| compound | symmetry | system | theory | remark | electron effective mass [m_0] |
|---|---|---|---|---|---|
| PbCl2-type barium fluoride | - | - | PBEsol | - | 0.56 |
| WMoO6 | - | nanosheet, -2% in-plane uniaxial strain perpendicular to the shortest lattice vector | PBE | - | 0.38 |
| Ga3Al2Sb5 | C2 | - | PBE | - | 0.02 |
| Li2Pt4BiAsO8 | P4mm | - | PBE | - | 0.42 |
| Y2ScAlO6 | P4/mmm | - | mBJ | - | 0.64 |
| SnGe3O8 | Pmmm | - | PBE | - | 0.18 |
| ZrSi4C5 | I-4 | - | PBEsol | - | 0.95 |
| yttrium tantalate | P-4m2 | P = 4.5 GPa | PBE | doubtful | 0.66 |
| B3Al3N4P2 | Cm | - | vdW-DF-C09 | - | 0.77 |
| AlB5N6 | P-62m | - | PBE+D3(BJ) | - | 1.00 |
| CdSn2Zn3O6 | Pmm2 | - | PBE+D3(BJ) | - | 1.58 |
| CdSnO2 | Imma | - | LDA | - | 0.75 |
| Sr2TiHfO6 | P4/mmm | - | PBEsol | doubtful | 0.64 |
| Pb2HfTiO6 | P4mm | - | rev-vdW-DF2 | doubtful | 1.04 |
| BaAlBO3F2 | P-62c | -1.5% biaxial strain in the (0001) plane | PBEsol | - | 0.45 |
| β-sodium disulfide | - | +3% equibiaxial strain in (0001) | r2SCAN | - | 0.65 |